First-principles data

Calculations on Pd3B (Pnma) with r2SCAN yield a modulus of rigidity of 56 GPa and a Young's modulus (Y) of 154 GPa.
Calculations on SnK₂Te₅ (I4/mcm) with r2SCAN yield a modulus of rigidity of 11 GPa and a Young's modulus (Y) of 27 GPa.
With r2SCAN, we obtain for Pt₃Ti₅ (P6₃/mcm) a modulus of rigidity of 73 GPa and a Young's modulus (Y) of 192 GPa.
As measured, Al2O3 (phase not stated) has a shear modulus of 154 GPa (296 K, fiber, 20 um diameter). As measured, Al2O3 (α, R-3c) has a Young's modulus of 390 GPa (ceramic). Calculations on alumina (Al₂O₃) (Cm) with r2SCAN yield a modulus of rigidity of 91 GPa and a Young's modulus (Y) of 226 GPa.
Calculations on ZrTeSe₂ (Pm) with r2SCAN+rVV10 yield a modulus of rigidity of 15 GPa and a Young's modulus (Y) of 39 GPa.
Calculations on Fe₄Ba₄O₁₁ (I4/mmm) with r2SCAN yield a modulus of rigidity of 59 GPa and a Young's modulus (Y) of 153 GPa.
With r2SCAN, we obtain for Ir3Bi2S2 (R-3m) a modulus of rigidity of 44 GPa and a Young's modulus (Y) of 118 GPa.
With r2SCAN+U, we obtain for magnesium molybdate (MgMoO₄) (P2₁/m) a modulus of rigidity of 36 GPa and a Young's modulus (Y) of 91 GPa.
With r2SCAN, we obtain for Be2GeSiN4 (Pc) a modulus of rigidity of 171 GPa and a Young's modulus (Y) of 409 GPa.
With r2SCAN, we obtain for La₂BiV₂O₁₂As (C2/c) a modulus of rigidity of 37.6 GPa and a Young's modulus (Y) of 102 GPa.
With r2SCAN+rVV10, we obtain for Sc₃Sb₂Te (Immm) a modulus of rigidity of 44 GPa and a Young's modulus (Y) of 109 GPa.
Calculations on Os₃Ti₂Sc (P4/mmm) with PBEsol yield a modulus of rigidity of 116 GPa and a Young's modulus (Y) of 299 GPa.
Calculations on Zr₃B₄Se (P6̄m2) with PBEsol yield a modulus of rigidity of 178 GPa and a Young's modulus (Y) of 417 GPa.
Calculations on Li2ZrS3 (C2/m) with r2SCAN yield a modulus of rigidity of 34 GPa and a Young's modulus (Y) of 83 GPa.
Calculations on HgCdP4 (Pc) with r2SCAN+rVV10 yield a modulus of rigidity of 31 GPa and a Young's modulus (Y) of 80 GPa.
Calculations on AlLu₃CaSiO₉ (P2₁/c) with r2SCAN yield a modulus of rigidity of 64 GPa and a Young's modulus (Y) of 166 GPa.
With r2SCAN+rVV10, we obtain for orthorhombic silicon diarsenide (Pbam) (no spin) a modulus of rigidity of 17.9 GPa and a Young's modulus (Y) of 43.5 GPa.
With r2SCAN, we obtain for AlZn₂Rh₃ (P4/mmm) a modulus of rigidity of 99 GPa and a Young's modulus (Y) of 256 GPa.
With r2SCAN, we obtain for SnAsTe₃ (P2₁/m) a modulus of rigidity of 10 GPa and a Young's modulus (Y) of 26 GPa.
With r2SCAN+U, we obtain for MoCrF₆ (R3̄) a modulus of rigidity of 31 GPa and a Young's modulus (Y) of 70 GPa.
Calculations on VRh3 (Pm-3m) with r2SCAN yield a modulus of rigidity of 170 GPa and a Young's modulus (Y) of 425 GPa.
With r2SCAN, we obtain for Sn₄Sb (C2/m) a modulus of rigidity of 22 GPa and a Young's modulus (Y) of 58 GPa.
With r2SCAN+rVV10, we obtain for GaMgAgSe₃ (Cm) a modulus of rigidity of 15 GPa and a Young's modulus (Y) of 42 GPa.
Calculations on In₃Ru (P4₂/mnm) with r2SCAN yield a modulus of rigidity of 54 GPa and a Young's modulus (Y) of 135 GPa.
With r2SCAN+rVV10, we obtain for O3-VNaS₂ (R3̄m) a modulus of rigidity of 40 GPa and a Young's modulus (Y) of 100 GPa.
Calculations on Ti₂CdO₅ (Cmcm) with r2SCAN yield a modulus of rigidity of 67 GPa and a Young's modulus (Y) of 179 GPa.
With r2SCAN, we obtain for magnesium orthovanadate (Mg₃V₂O₈) (R3̄m) a modulus of rigidity of 71 GPa and a Young's modulus (Y) of 179 GPa.
With r2SCAN+rVV10, we obtain for Rb2TeSeS (Cc) a modulus of rigidity of 12 GPa and a Young's modulus (Y) of 29 GPa.
With r2SCAN, we obtain for Sn₂Cu₃Pd₃ (P6̄m2) a modulus of rigidity of 45 GPa and a Young's modulus (Y) of 123 GPa.
Calculations on hexagonal gadolinium orthoferrite (P6₃cm) with r2SCAN+U yield a modulus of rigidity of 70 GPa and a Young's modulus (Y) of 183 GPa.
Calculations on Al₃AsS₃ (Cm) with r2SCAN yield a modulus of rigidity of 28 GPa and a Young's modulus (Y) of 70 GPa.
With r2SCAN+D4, we obtain for Li₃Se₄ (P6̄m2) a modulus of rigidity of 10 GPa and a Young's modulus (Y) of 27 GPa.